Relaxed structures from a DFT study of atomic I adsorbed on Pt(111)

They can include metastable forms and reference structures, such as a clean host or a free molecule. Learned potentials proposed many of the starting structures, and made any amorphous part.

A slab (IPt76), relaxed in rev-vdW-DF2 with the first 38 atoms held:
77
Lattice="12.1874 0 0 -6.0937 10.5546 0 0 0 22.5" pbc="T T F"
Pt 0 0 6
Pt 4.811 0.555 6
Pt 9.622 1.111 6
Pt 2.245 1.667 6
Pt 7.056 2.222 6
Pt -0.321 2.777 6
Pt 4.49 3.333 6
Pt 9.301 3.889 6
Pt 1.924 4.444 6
Pt 6.735 5 6
Pt -0.641 5.555 6
Pt 4.169 6.111 6
Pt -3.207 6.666 6
Pt 1.604 7.222 6
Pt 6.414 7.777 6
Pt -0.962 8.333 6
Pt 3.849 8.888 6
Pt -3.528 9.444 6
Pt 1.283 9.999 6
Pt 3.207 0.37 8.283
Pt 8.018 0.926 8.283
Pt 0.641 1.481 8.283
Pt 5.452 2.037 8.283
Pt 10.263 2.592 8.283
Pt 2.886 3.148 8.283
Pt 7.697 3.703 8.283
Pt 0.321 4.259 8.283
Pt 5.132 4.814 8.283
Pt -2.245 5.37 8.283
Pt 2.566 5.925 8.283
Pt 7.377 6.481 8.283
Pt 0 7.036 8.283
Pt 4.811 7.592 8.283
Pt -2.566 8.147 8.283
Pt 2.245 8.703 8.283
Pt -5.132 9.258 8.283
Pt -0.321 9.814 8.283
Pt 4.49 10.369 8.283
Pt 1.604 0.184 10.539
Pt 6.418 0.737 10.534
Pt 11.229 1.295 10.541
Pt 3.853 1.849 10.539
Pt 1.287 2.963 10.537
Pt 3.531 4.628 10.542
Pt 0.968 5.74 10.534
Pt 3.215 7.406 10.537
Pt 0.646 8.512 10.538
Pt 5.454 9.072 10.535
Pt -1.922 9.628 10.542
Pt 2.889 10.183 10.537
Pt 8.671 2.414 10.556
Pt 6.101 3.525 10.554
Pt -1.288 4.069 10.556
Pt 8.344 5.184 10.561
Pt 5.782 6.284 10.557
Pt -1.61 6.851 10.554
Pt -4.159 7.955 10.555
Pt 0.01 0.011 12.843
Pt 4.816 0.565 12.838
Pt 9.639 1.082 12.837
Pt 2.253 1.677 12.842
Pt 7.051 2.187 12.821
Pt -0.281 2.768 12.836
Pt 4.47 3.325 12.836
Pt 1.936 4.449 12.84
Pt -0.589 5.568 12.822
Pt 4.145 6.131 12.839
Pt 1.617 7.234 12.842
Pt 6.396 7.82 12.823
Pt -0.928 8.361 12.833
Pt 3.852 8.892 12.844
Pt -3.523 9.488 12.837
Pt 1.299 9.999 12.838
Pt 9.355 3.835 12.874
Pt 6.673 4.997 12.87
Pt -3.174 6.744 12.871
I 8.351 5.189 14.991
